Pt-doped Ti Σ7(21-30) GB by our DFT code (PBE) => boundary energy σGB 0.377 J/m^2, average segregation energy -0.573 eV per solute, segregation energy ΔE_seg for the least favourably bound solute atom -0.573 eV, grain-boundary expansion eGB 0.513 angstrom
TlAlO2 (R32, No. 155) by an optimally tuned hybrid (PBE-based) => optimally tuned αSR 27.6 %, spread Ω of the Wannier function used in the optimal tuning 1.25 Å²
Na3BaH5 (Cmcm) by r²SCAN => cell volume per atom 15.9 Å^3/atom
double perovskite Sr2AlTaO6 by r²SCAN => D_calc 6.74 g cm⁻³, E_compound − E_competing phases -55 meV atom⁻¹, E_coh 6.59 eV atom⁻¹
+1% strained F-Si(O)-Si-H surface dimer by VASP (PBE, initial state) => Si 2p XPS shift of the right-hand atom -0.23 eV
+2%-strained 3C-SiC(111) with 66.7% F and 33.3% Cl coverage on its Si face by PBEsol (remark: counted from the hydrogen-terminated face) => surface stress increment -0.350 N/m
1 × 10¹⁶ cm⁻³ doped 4H-BN with a thickness of 6 µm by VASP (mBJ) (remark: an upper limit) => log10(J_tunnel) at VBR -20 A/cm²
PaCoB4 (Cmmm) by PBE => cell volume per atom 9.8 Å^3/atom
K4NO4(NO3) (Cm) by HSE06 => calculated E_gap 2.60 eV
FeRu4Si5 (R-3m, No. 166) by r²SCAN => magnetic moment per atom 0.00 μB per atom
Hf2RePd (Fm-3m) by r2SCAN+rVV10 => magnetic moment per atom 0.00 μB per atom
cation-first junction between Al4AsSb3 and underlying GaIn3As4 held at −1% strain by our DFT code (LDA) (remark: positive if it keeps its carrier in the second material) => valence band discontinuity -0.140 eV, conduction band edge offset 1.11 eV
Rb2CaMgCl6 (I4/m, No. 87), gap: HSE06, wavelength: 589, thickness: 500 by r2SCAN with independent particles and HSE06's gap, where absorption reaches 1 per μm => photon energy at α = 1 × 10⁴ cm⁻¹ 7.01 eV
BaPtBe (Cmce, No. 64) by r2SCAN+rVV10 => cell volume per atom 23.7 Å^3/atom
L12 Pd3Ag by r²SCAN => formation energy -0.03 eV atom⁻¹
KBiF4 (P4/mmm, No. 123) by r²SCAN => formation energy -2.77 eV atom⁻¹